Calculated properties

Ru(0001) surface with a monolayer of hydrogen adsorbed at fcc hollow sites, C atom (in C5H9N2, which has no bond to the surface; bonded to H, C and N; one of 2 alike) of reacted 1,3-dimethylimidazol-2-ylidene (turned into C5H9N2 (with H from the slab, with no bond to the surface)), adsorption density 0.99 nm⁻² / r2SCAN ΔSCF on r2SCAN+rVV10 geometries (remark: not checked against measurements; other products may be lower) / initial-state part of the C 1s shift (relative to C bonded to H, C and N in gaseous IMe, after adding the adsorbate-free surface's work function) 3.18 eV
bare TiN(100) surface, C atom (bonded to 3 H and Ga; one of 2 alike) of intact adsorbed GaMe3, adsorption density 0.86 nm⁻² / r2SCAN ΔSCF on r2SCAN+rVV10 geometries (remark: not checked against measurements) / initial-state part of the C 1s shift (relative to C bonded to 3 H and Ga in gaseous GaMe3, after adding the adsorbate-free surface's work function) -0.17 eV